First-principles data

GeSc2Se2Te2 [Imm2], (010) surface, 14.2 Å film / DFT-PBEsol / calculated band gap 0.51 eV